First-principles data

Calculations on tetragonal LuSF (P4/nmm, no. 129) with r2SCAN yield a calculated band gap Eg of 1.81 eV. Calculations on cubic DyTaOs2 (Fm-3m, no. 225) with r2SCAN yield a cell volume per atom of 17.4 Å3/atom. Calculations on orthorhombic Ti5NbCuGe (Pmm2, no. 25) with r2SCAN yield a cell volume per atom of 15.8 Å3/atom. Calculations on cubic SrMg2F6 (Fm-3m, no. 225) with HSE06 yield a cell volume per atom of 13.3 Å3/atom.